DFT results

When trigonal DyHoCF2 (space group #156) is calculated with r2SCAN shifted to the HSE06 gap, the refractive index at long wavelengths is 2.48, the electronic permittivity is 6.17, the refractive index at 589 nm is 3.22, the birefringence at long wavelengths is 0.255, the birefringence at 589 nm is 0.995 and the onset of direct absorption at 1 per μm is 2.09 eV.
When Na2Co(CO3)(SO4) (space group P21) is calculated with r2SCAN+U shifted to the HSE06 gap, the refractive index at long wavelengths is 1.55, the electronic permittivity is 2.42, the refractive index at 589 nm is 1.57, the birefringence at long wavelengths is 0.094, the birefringence at 589 nm is 0.100 and the Abbe number is 61.
When tetragonal SrAgBiF6 (space group #102) is calculated with r2SCAN shifted to the HSE06 gap + SOC, the refractive index at long wavelengths is 1.59, the electronic permittivity is 2.53, the refractive index at 589 nm is 1.62, the birefringence at long wavelengths is 0.038, the birefringence at 589 nm is 0.040 and the Abbe number is 35.
When triclinic TlPuGeO5 (space group #2) is calculated with r2SCAN shifted to the HSE06 gap, the refractive index at long wavelengths is 2.27, the electronic permittivity is 5.13, the refractive index at 589 nm is 2.59, the birefringence at long wavelengths is 0.155, the birefringence at 589 nm is 0.310 and the onset of direct absorption at 1 per μm is 2.04 eV.
We ran r2SCAN+rVV10 shifted to the HSE06 gap on triclinic NaHg2InBr4 (space group #1) and found that its refractive index at long wavelengths is 2.05, its electronic permittivity is 4.19, its refractive index at 589 nm is 2.15, its birefringence at long wavelengths is 0.112, its birefringence at 589 nm is 0.163 and its Abbe number is 13.
We ran r2SCAN+rVV10 shifted to the HSE06 gap on monoclinic C3H8ClNO2 (space group #14) and found that its refractive index at long wavelengths is 1.60, its electronic permittivity is 2.55, its refractive index at 589 nm is 1.61, its birefringence at long wavelengths is 0.059, its birefringence at 589 nm is 0.062 and its Abbe number is 56.
We ran r2SCAN+rVV10 shifted to the HSE06 gap on tetragonal MgInGaSe4 (space group #82) and found that its refractive index at long wavelengths is 2.48, its electronic permittivity is 6.15, its refractive index at 589 nm is 2.68, its birefringence at long wavelengths is 0.012, its birefringence at 589 nm is 0.017 and its onset of direct absorption at 1 per μm is 2.54 eV.
When C14H4N4F6 (space group P-1) is calculated with r2SCAN+rVV10 shifted to the HSE06 gap, the refractive index at long wavelengths is 1.84, the electronic permittivity is 3.38, the refractive index at 589 nm is 1.92, the birefringence at long wavelengths is 0.631, the birefringence at 589 nm is 0.755 and the Abbe number is 12.
When orthorhombic MgPd3O6 (space group #65) is calculated with r2SCAN shifted to the HSE06 gap, the refractive index at long wavelengths is 3.22, the electronic permittivity is 10.3, the refractive index at 589 nm is 3.49, the birefringence at long wavelengths is 0.299, the birefringence at 589 nm is 0.339 and the onset of direct absorption at 1 per μm is 1.43 eV.
We ran r2SCAN+rVV10 shifted to the HSE06 gap on Tl2SrInI6 (space group R3) and found that its refractive index at long wavelengths is 2.37, its electronic permittivity is 5.62, its refractive index at 589 nm is 2.29, its birefringence at long wavelengths is 0.072, its birefringence at 589 nm is 0.102 and its onset of direct absorption at 1 per μm is 0.75 eV.
When rhombohedral Rb2NiNp3O12 (space group #166) is calculated with r2SCAN shifted to the HSE06 gap, the refractive index at long wavelengths is 2.07, the electronic permittivity is 4.29, the refractive index at 589 nm is 2.16, the birefringence at long wavelengths is 0.019, the birefringence at 589 nm is 0.014 and the Abbe number is 14.
When monoclinic Y6O5F8 (space group #14) is calculated with r2SCAN shifted to the HSE06 gap, the refractive index at long wavelengths is 1.73, the electronic permittivity is 2.98, the refractive index at 589 nm is 1.74, the birefringence at long wavelengths is 0.036, the birefringence at 589 nm is 0.038 and the Abbe number is 62.
We ran r2SCAN shifted to the HSE06 gap on BaBe(AsO4)F (space group Cc) and found that its refractive index at long wavelengths is 1.69, its electronic permittivity is 2.84, its refractive index at 589 nm is 1.70, its birefringence at long wavelengths is 0.009, its birefringence at 589 nm is 0.010 and its Abbe number is 65.
When orthorhombic Ca4N2Te (space group #63) is calculated with r2SCAN shifted to the HSE06 gap, the refractive index at long wavelengths is 2.51, the electronic permittivity is 6.29, the refractive index at 589 nm is 2.95, the birefringence at long wavelengths is 0.032, the birefringence at 589 nm is 0.367 and the onset of direct absorption at 1 per μm is 1.71 eV.
We ran r2SCAN shifted to the HSE06 gap on LaCuSnS3 (space group P21/m) and found that its refractive index at long wavelengths is 2.79, its electronic permittivity is 7.79, its refractive index at 589 nm is 3.11, its birefringence at long wavelengths is 0.066, its birefringence at 589 nm is 0.117 and its onset of direct absorption at 1 per μm is 2.05 eV.
When InGaAl2S6 (space group C2/c) is calculated with r2SCAN shifted to the HSE06 gap, the refractive index at long wavelengths is 2.29, the electronic permittivity is 5.23, the refractive index at 589 nm is 2.41, the birefringence at long wavelengths is 0.137, the birefringence at 589 nm is 0.152 and the onset of direct absorption at 1 per μm is 2.78 eV.
We ran r2SCAN shifted to the HSE06 gap on NbP3O9 (space group Cc) and found that its refractive index at long wavelengths is 1.65, its electronic permittivity is 2.74, its refractive index at 589 nm is 1.86, its birefringence at long wavelengths is 0.046, its birefringence at 589 nm is 0.265 and its onset of direct absorption at 1 per μm is 2.13 eV.
When rhombohedral Na2PbMgF6 (space group #146) is calculated with r2SCAN shifted to the HSE06 gap + SOC, the refractive index at long wavelengths is 1.54, the electronic permittivity is 2.37, the refractive index at 589 nm is 1.56, the birefringence at long wavelengths is 0.006, the birefringence at 589 nm is 0.005 and the Abbe number is 38.
We ran r2SCAN+rVV10 shifted to the HSE06 gap on triclinic (NH4)2Si(NH3)S3·2NH3 (space group #2) and found that its refractive index at long wavelengths is 1.78, its electronic permittivity is 3.15, its refractive index at 589 nm is 1.81, its birefringence at long wavelengths is 0.098, its birefringence at 589 nm is 0.109 and its Abbe number is 31.
We ran r2SCAN+rVV10 shifted to the HSE06 gap on monoclinic C5H8BF3N2 (space group #11) and found that its refractive index at long wavelengths is 1.58, its electronic permittivity is 2.51, its refractive index at 589 nm is 1.60, its birefringence at long wavelengths is 0.189, its birefringence at 589 nm is 0.204 and its Abbe number is 44.
When monoclinic C4H5N5O2 (space group #14) is calculated with r2SCAN+rVV10 shifted to the HSE06 gap, the refractive index at long wavelengths is 1.73, the electronic permittivity is 2.99, the refractive index at 589 nm is 1.76, the birefringence at long wavelengths is 0.360, the birefringence at 589 nm is 0.393 and the Abbe number is 30.
When rhombohedral CrPHS (space group #160) is calculated with r2SCAN+rVV10 shifted to the HSE06 gap, the refractive index at long wavelengths is 3.67, the electronic permittivity is 13.5, the refractive index at 589 nm is 3.90, the birefringence at long wavelengths is 1.150, the birefringence at 589 nm is 1.064 and the onset of direct absorption at 1 per μm is 1.20 eV.
When tetragonal Hg3CdS4 (space group #121) is calculated with r2SCAN+rVV10 shifted to the HSE06 gap, the refractive index at long wavelengths is 2.81, the electronic permittivity is 7.92, the refractive index at 589 nm is 2.74, the birefringence at long wavelengths is 0.002, the birefringence at 589 nm is 0.004 and the onset of direct absorption at 1 per μm is 0.83 eV.
We ran r2SCAN+rVV10 shifted to the HSE06 gap on LaAgSe2 (space group Cc) and found that its refractive index at long wavelengths is 2.65, its electronic permittivity is 7.03, its refractive index at 589 nm is 2.92, its birefringence at long wavelengths is 0.090, its birefringence at 589 nm is 0.125 and its onset of direct absorption at 1 per μm is 2.73 eV.